{"compound": "LiBeP", "space_group": "P4/nmm", "method": "GW (G0W0 from PBE)", "theoretical smallest direct gap [eV]": 2.444}
{"compound": "spinel cadmium indate", "method": "PBE0@PBE", "theoretical smallest direct gap [eV]": 3.063}